First-principles data

A Zn atom (bonded to 4 O; 2.44 Å from the defect) (the lower in coupling of 2 such) at an O vacancy holding two H (charge +2; as one H on metal and a hydroxyl; the missing O was bonded to 3 In and 1 Zn; nearest metals Zn at 1.7 Å, In at 2.0 Å, In at 2.6 Å, In at 3.0 Å and In at 3.6 Å) in amorphous In-Zn-O with In:Zn = 1:3 was studied in HSE06 on r²SCAN geometries (remark: such values missed their lab check; a learned potential made the glass), where its quadrupole coupling C_Q of ⁶⁷Zn equals 20.9 MHz.